{"formula": "intermetallic CrIr(110) surface", "sg": "P4/mmm", "case": "16.8 Å film", "xc": "TASK", "remark": "doubtful: the cells may be in different spin or electronic states, so their differences needn't come from the stated change", "electronic DOS in a window of about ±0.2 eV centered on the Fermi energy [states/eV per atom]": 0.858}
{"formula": "stillwellite-type LaBSiO5", "sg": "P3_1", "case": "neutral interstitial He (He_i), 24-atom cell", "xc": "DD-RSH-CAM", "remark": "doubtful: the cells may differ in a second way, such as a distortion that only some of them made, so their differences needn't come from the stated change", "calculated largest gap near E_F [eV]": 9.540, "calculated HOMO-LUMO gap [eV]": 9.540}
{"formula": "intermetallic IrPt2Ni3Al6", "sg": "P4mm", "xc": "PBEsol", "remark": "doubtful: a reported test of magnetic order or of stability may not show what is said of it", "electronic DOS in a window of about ±0.4 eV centered on the Fermi energy [states/eV per atom]": 0.392}
{"formula": "intermetallic V3Ru5", "sg": "Pbam", "case": "Fe-on-vanadium substitution (Fe_V) (8-fold site), 1 in 12", "xc": "r2SCAN", "substitution energy E_sub [eV]": 1.18}
{"formula": "intermetallic IrRh7", "sg": "Fm-3m", "case": "Ni-on-Ir substitution (Ni_Ir), 1 in 4", "xc": "HSE06", "remark": "doubtful: it includes the strain energy of another functional's geometry", "substitution energy E_sub [eV]": 0.31}
{"formula": "sodium iridium lead oxide NaIrPb2O6", "sg": "R3", "xc": "r2SCAN", "lattice parameter along the a axis [Å]": 5.668, "unit-cell edge length c [Å]": 14.66}
{"formula": "Co3Ga2", "sg": "P4/mmm", "case": "(110) surface, 5.9 Å film", "xc": "HSE06", "remark": "doubtful: the cells may be in different spin or electronic states, so their differences needn't come from the stated change", "net magnetization [μB per atom]": 0.96}
{"formula": "Ta4Ru3RhGa2Al2", "sg": "Imm2", "xc": "r2SCAN", "mass density [g/cm³]": 12.11, "average nearest-neighbor distance ⟨d_NN⟩ [Å]": 2.583, "lattice parameter along the a axis [Å]": 4.429, "lattice parameter b [Å]": 10.69, "unit-cell edge length c [Å]": 7.666, "average distance between Rh and its 11 nearest neighbours [Å]": 2.764}
{"formula": "NiBi3", "sg": "Pnma", "xc": "HSE06", "electronic DOS in a window of about ±0.4 eV centered on the Fermi energy [states/eV per atom]": 0.406}
{"formula": "Zr2AgS4", "sg": "I41/amd", "case": "Hf substituting for Zr, 1 in 8", "xc": "PET-MAD-S 1.6 (machine-learned potential)", "substitution energy E_sub [eV]": 0.09}
{"formula": "intermetallic Pd3CuZn(001) surface", "sg": "Cmcm", "case": "6.1 Å film", "xc": "r²SCAN+SOC", "work function [eV]": 4.91}
{"formula": "cesium cobalt sulfide CsCo2S2", "sg": "I4/mmm", "xc": "PBEsol", "net magnetization [μB per atom]": 0.31}